Computed values

Calculations on hexagonal Zr2AsN [P6_3/mmc] with r2SCAN yield an electrons per atom (filled shells, N 2p) of 4.1 and a band centre from the Fermi level (filled shells, N 2p) of -5.11 eV.
Calculations on tetragonal Y3Ru2Tl [P4/mmm] with r2SCAN yield an electrons per atom (filled shells, Y 4d) of 2.0, a band centre from the Fermi level (filled shells, Y 4d) of -1.87 eV, an electrons per atom (filled shells, Ru 4d) of 7.5, a band centre from the Fermi level (filled shells, Ru 4d) of -1.64 eV, an electrons per atom (filled shells, Tl 6s) of 1.3 and a band centre from the Fermi level (filled shells, Tl 6s) of -6.83 eV.
With r2SCAN+rVV10, we obtain for monoclinic Cs3PrNd2Te6 [C2/m] an electrons per atom (filled shells, Te 5p) of 4.8 and a band centre from the valence band top (filled shells, Te 5p) of -1.44 eV.
With r2SCAN+U, we obtain for AgCu4(PO4)3 [C2/c] an electrons per atom (filled shells, O 2p) of 5.1 and a band centre from the valence band top (filled shells, O 2p) of -3.89 eV.
Calculations on rhombohedral Co3Al4 [R-3m] with r2SCAN yield an electrons per atom (filled shells, Co 3d) of 8.1, a band centre from the Fermi level (filled shells, Co 3d) of -1.62 eV, an electrons per atom (filled shells, Al 3p) of 2.2 and a band centre from the Fermi level (filled shells, Al 3p) of -3.76 eV.
With r2SCAN, we obtain for tetragonal Sr2CuAg3Sn4 [P-4m2] an electrons per atom (filled shells, Sn 5p) of 3.3 and a band centre from the Fermi level (filled shells, Sn 5p) of -2.49 eV.
With r2SCAN, we obtain for tetragonal SrCu2Ge2 [I4/mmm] an electrons per atom (filled shells, Cu 3d) of 9.7, a band centre from the Fermi level (filled shells, Cu 3d) of -3.25 eV, an electrons per atom (filled shells, Ge 4s) of 1.6, a band centre from the Fermi level (filled shells, Ge 4s) of -8.65 eV, an electrons per atom (filled shells, Ge 4p) of 3.5 and a band centre from the Fermi level (filled shells, Ge 4p) of -2.81 eV.
With r2SCAN, we obtain for monoclinic Rb2PbIn2O6 [C2/m] an electrons per atom (filled shells, In 5s) of 0.6, a band centre from the valence band top (filled shells, In 5s) of -3.95 eV, an electrons per atom (filled shells, In 5p) of 0.7, a band centre from the valence band top (filled shells, In 5p) of -2.27 eV, an electrons per atom (filled shells, O 2p) of 5.0 and a band centre from the valence band top (filled shells, O 2p) of -1.38 eV.
With r2SCAN, we obtain for orthorhombic Fe2PtAu [Pmmm] an electrons per atom (filled shells, Fe 3d) of 6.6, a band centre from the Fermi level (filled shells, Fe 3d) of -3.17 eV, an electrons per atom (filled shells, Pt 5d) of 9.1, a band centre from the Fermi level (filled shells, Pt 5d) of -3.89 eV, an electrons per atom (filled shells, Au 5d) of 9.6 and a band centre from the Fermi level (filled shells, Au 5d) of -5.28 eV.
With r2SCAN, we obtain for orthorhombic Mg2TiRh2 [Cmmm] an electrons per atom (filled shells, Ti 3d) of 2.8, a band centre from the Fermi level (filled shells, Ti 3d) of -2.86 eV, an electrons per atom (filled shells, Rh 4d) of 8.6 and a band centre from the Fermi level (filled shells, Rh 4d) of -2.96 eV.
With r2SCAN+rVV10, we obtain for triclinic CsAs2Se4 [P-1] an electrons per atom (filled shells, Cs 5p) of 6.0, a band centre from the valence band top (filled shells, Cs 5p) of -8.16 eV, an electrons per atom (filled shells, As 4s) of 1.9, a band centre from the valence band top (filled shells, As 4s) of -10.26 eV, an electrons per atom (filled shells, As 4p) of 2.8 and an electrons per atom (filled shells, Se 4p) of 4.4.
With r2SCAN+rVV10, we obtain for triclinic C13H11ClO4 [P-1] an electrons per atom (filled shells, Cl 3p) of 5.1 and a band centre from the valence band top (filled shells, Cl 3p) of -2.62 eV.
Calculations on ZnSeO3 [Pbca] with r2SCAN yield an electrons per atom (filled shells, Zn 3d) of 9.9, a band centre from the valence band top (filled shells, Zn 3d) of -4.20 eV, an electrons per atom (filled shells, Se 4p) of 2.1, a band centre from the valence band top (filled shells, Se 4p) of -4.69 eV, an electrons per atom (filled shells, O 2p) of 5.0 and a band centre from the valence band top (filled shells, O 2p) of -2.79 eV.
Calculations on tetragonal RbKGeI4 [I4mm] with r2SCAN+rVV10 yield an electrons per atom (filled shells, Ge 4p) of 2.0, an electrons per atom (filled shells, I 5p) of 5.4 and a band centre from the valence band top (filled shells, I 5p) of -2.27 eV.
With r2SCAN, we obtain for monoclinic MgTeO4 [P2/c] an electrons per atom (filled shells, Te 5s) of 0.7, a band centre from the valence band top (filled shells, Te 5s) of -9.70 eV, an electrons per atom (filled shells, Te 5p) of 1.3, a band centre from the valence band top (filled shells, Te 5p) of -5.49 eV, an electrons per atom (filled shells, O 2p) of 5.1 and a band centre from the valence band top (filled shells, O 2p) of -2.50 eV.
With r2SCAN, we obtain for tetragonal La2Ag3Ga4Al [P-4m2] an electrons per atom (filled shells, La 5d) of 2.1, a band centre from the Fermi level (filled shells, La 5d) of -2.14 eV, an electrons per atom (filled shells, La 4f) of 0.1, a band centre from the Fermi level (filled shells, La 4f) of -1.60 eV, an electrons per atom (filled shells, Ag 4d) of 9.7 and a band centre from the Fermi level (filled shells, Ag 4d) of -5.40 eV.
Calculations on tetragonal Hf3TiPd12 [P4/mmm] with r2SCAN yield an electrons per atom (filled shells, Hf 5d) of 2.7, a band centre from the Fermi level (filled shells, Hf 5d) of -4.08 eV, an electrons per atom (filled shells, Ti 3d) of 2.6, a band centre from the Fermi level (filled shells, Ti 3d) of -2.96 eV, an electrons per atom (filled shells, Pd 4d) of 9.3 and a band centre from the Fermi level (filled shells, Pd 4d) of -4.02 eV.
With r2SCAN+rVV10, we obtain for triclinic BaAg2SnTe3S [P1] an electrons per atom (filled shells, Sn 5p) of 2.2, an electrons per atom (filled shells, Te 5s) of 1.8, a band centre from the valence band top (filled shells, Te 5s) of -11.36 eV, an electrons per atom (filled shells, Te 5p) of 4.7, a band centre from the valence band top (filled shells, Te 5p) of -2.74 eV and an electrons per atom (filled shells, S 3p) of 4.9.
Calculations on monoclinic Ce2InBr8 [C2/m] with r2SCAN+U yield an electrons per atom (filled shells, Br 4p) of 5.3 and a band centre from the valence band top (filled shells, Br 4p) of -3.24 eV.
Calculations on triclinic C16H8F3NS3 [P-1] with r2SCAN+rVV10 yield an electrons per atom (filled shells, C 2p) of 2.6, a band centre from the valence band top (filled shells, C 2p) of -5.51 eV, an electrons per atom (filled shells, H 1s) of 0.7, a band centre from the valence band top (filled shells, H 1s) of -6.34 eV, an electrons per atom (filled shells, N 2p) of 3.5 and a band centre from the valence band top (filled shells, N 2p) of -4.17 eV.
With r2SCAN, we obtain for tetragonal Sr2Au4Al3Sn [P-4m2] an electrons per atom (filled shells, Au 5d) of 9.6, a band centre from the Fermi level (filled shells, Au 5d) of -5.33 eV, an electrons per atom (filled shells, Al 3p) of 2.5, a band centre from the Fermi level (filled shells, Al 3p) of -3.06 eV, an electrons per atom (filled shells, Sn 5s) of 1.5 and a band centre from the Fermi level (filled shells, Sn 5s) of -7.70 eV.
With r2SCAN, we obtain for Ti2PdAu [P4/mmm] an electrons per atom (filled shells, Ti 3d) of 2.9, a band centre from the Fermi level (filled shells, Ti 3d) of -1.71 eV, an electrons per atom (filled shells, Pd 4d) of 9.2, a band centre from the Fermi level (filled shells, Pd 4d) of -3.79 eV, an electrons per atom (filled shells, Au 5d) of 9.6 and a band centre from the Fermi level (filled shells, Au 5d) of -5.39 eV.
With r2SCAN, we obtain for orthorhombic LaYAg [Cmcm] an electrons per atom (filled shells, Ag 4d) of 9.7 and a band centre from the Fermi level (filled shells, Ag 4d) of -5.04 eV.
Calculations on orthorhombic Y2CoIrAl [Imm2] with r2SCAN yield an electrons per atom (filled shells, Al 3p) of 2.4 and a band centre from the Fermi level (filled shells, Al 3p) of -2.70 eV.